Computed values

r2SCAN+U run on NiTiTeO6 in #163 finished: mass density = 5.56 g/cm³, formation energy ΔEcp relative to the most competing phases = 56 meV atom⁻¹
r2SCAN meta-GGA run on B1 RbF finished: mass density = 3.88 g/cm³, cohesive energy Ec = 3.68 eV/atom; vs lab value: density 3.843 g/cm³ (rock salt, 300 K, X-ray density), cohesive energy 3.54 eV per atom (NaCl structure)
r2SCAN meta-GGA run on Hg15Cd16IrO16Se16 in #1 finished: mass density = 7.91 g/cm³, formation energy ΔEcp relative to the most competing phases = 148 meV atom⁻¹, cohesive energy Ec = 2.44 eV/atom, density of states at the Fermi energy = 0.05 per eV per atom
r2SCAN meta-GGA run on CaPtIn2 in #63 finished: mass density = 8.51 g/cm³, formation energy ΔEcp relative to the most competing phases = -52 meV atom⁻¹, cohesive energy Ec = 3.96 eV/atom, density of states at the Fermi energy = 0.40 per eV per atom
r2SCAN meta-GGA run on Ag4In4WO4(SeO4)7 in Cm finished: mass density = 4.99 g/cm³, formation energy ΔEcp relative to the most competing phases = 9 meV atom⁻¹, cohesive energy Ec = 3.88 eV/atom
r2SCAN+U run on La8HoCu7O24 in #221 finished: mass density = 7.37 g/cm³, formation energy ΔEcp relative to the most competing phases = 98 meV atom⁻¹, density of states at the Fermi energy = 0.06 per eV per atom
r2SCAN+rVV10 run on Ni(SCN)2 in #12 finished: mass density = 2.66 g/cm³, formation energy ΔEcp relative to the most competing phases = 313 meV atom⁻¹, cohesive energy Ec = 5.05 eV/atom
DFT (PBEsol) run on Ti4CN3 in #166 finished: mass density = 5.40 g/cm³, formation energy ΔEcp relative to the most competing phases = 9 meV atom⁻¹, density of states at the Fermi energy = 0.35 per eV per atom
r2SCAN+rVV10 run on BiInO3 in Pna21 finished: mass density = 8.85 g/cm³, formation energy ΔEcp relative to the most competing phases = 20 meV atom⁻¹, cohesive energy Ec = 4.33 eV/atom
r2SCAN meta-GGA run on Hf2ZrB6 in #191 finished: mass density = 9.45 g/cm³, formation energy ΔEcp relative to the most competing phases = -1 meV atom⁻¹, cohesive energy Ec = 7.24 eV/atom, density of states at the Fermi energy = 0.09 per eV per atom
r2SCAN+U run on Li16Mn7ZrTe8O48 in R3 finished: mass density = 5.15 g/cm³, formation energy ΔEcp relative to the most competing phases = 72 meV atom⁻¹
r2SCAN+U run on TaMoO5 in #15 finished: mass density = 6.98 g/cm³, formation energy ΔEcp relative to the most competing phases = 58 meV atom⁻¹
r2SCAN meta-GGA run on Zr3Cu2Zn in #227 finished: mass density = 7.43 g/cm³, formation energy ΔEcp relative to the most competing phases = 57 meV atom⁻¹, cohesive energy Ec = 4.55 eV/atom, density of states at the Fermi energy = 1.02 per eV per atom
r2SCAN+rVV10 run on Li7Sr3 in #127, non-spin-polarized finished: mass density = 1.62 g/cm³, cohesive energy Ec = 1.71 eV/atom, density of states at the Fermi energy = 0.659 per eV per atom
r2SCAN meta-GGA run on Na4PbO4 in P-1 finished: mass density = 4.34 g/cm³, formation energy ΔEcp relative to the most competing phases = 22 meV atom⁻¹, cohesive energy Ec = 3.49 eV/atom
r2SCAN meta-GGA run on MnRhSi in #62 finished: mass density = 7.40 g/cm³, formation energy ΔEcp relative to the most competing phases = -86 meV atom⁻¹, cohesive energy Ec = 5.17 eV/atom, density of states at the Fermi energy = 0.27 per eV per atom
r2SCAN meta-GGA run on Bi3InO6 in #148 finished: mass density = 8.41 g/cm³, formation energy ΔEcp relative to the most competing phases = 58 meV atom⁻¹, cohesive energy Ec = 3.97 eV/atom
r2SCAN meta-GGA run on Sc2Mg2Ti in #139 finished: mass density = 2.77 g/cm³, formation energy ΔEcp relative to the most competing phases = 14 meV atom⁻¹, cohesive energy Ec = 3.25 eV/atom, density of states at the Fermi energy = 0.47 per eV per atom
r2SCAN+rVV10 run on Sc2BiTe in #194 finished: mass density = 6.79 g/cm³, formation energy ΔEcp relative to the most competing phases = 12 meV atom⁻¹, cohesive energy Ec = 4.49 eV/atom, density of states at the Fermi energy = 0.61 per eV per atom
r2SCAN+rVV10 run on LiScO2 in #141 finished: mass density = 3.47 g/cm³, cohesive energy Ec = 6.18 eV/atom
r2SCAN meta-GGA run on Sr2TeS in R-3m finished: mass density = 4.30 g/cm³, formation energy ΔEcp relative to the most competing phases = 43 meV atom⁻¹, cohesive energy Ec = 4.41 eV/atom
r2SCAN+rVV10 run on thortveitite-type Sc2Si2O7 finished: mass density = 3.41 g/cm³, formation energy ΔEcp relative to the most competing phases = -34 meV atom⁻¹, cohesive energy Ec = 6.92 eV/atom; vs lab value: density 3.3 g/cm³ (thortveitite)
r2SCAN meta-GGA run on Ca6Pd5 in #71 finished: mass density = 4.96 g/cm³, formation energy ΔEcp relative to the most competing phases = 27 meV atom⁻¹, cohesive energy Ec = 3.63 eV/atom, density of states at the Fermi energy = 0.36 per eV per atom
r2SCAN meta-GGA run on NiRhSn4 in P4/mmm finished: mass density = 8.54 g/cm³, formation energy ΔEcp relative to the most competing phases = -2 meV atom⁻¹, cohesive energy Ec = 4.13 eV/atom, density of states at the Fermi energy = 0.38 per eV per atom